First-principles data

[optB88-vdW//rev-vdW-DF2] MoO(acac)2(OH) adsorbed on Mo(321), acac: acetylacetonate (remark: the same calculation in rev-vdW-DF2 missed its lab check): energy of formation from Mo(s), CH4(g), H2O(g) and H2(g) = 2.24 eV
[RPBE//rev-vdW-DF2] CCHCHC(ads) on Ru(10-11) (remark: the same calculation in rev-vdW-DF2 missed its lab check): formation energy w.r.t. CH4(g) + H2(g) = 4.29 eV
[DD-PBE0] F_O in a-InGaZnO4, O site with O–In bonds of 2.05, 2.06 and 2.12 Å before defect formation, εF at the CBM, μ = ½E(F2) and ½E(O2) (remark: a learned potential made the glass; not checked against measurements; one site in one model): formation energy in charge state +1 = -0.33 eV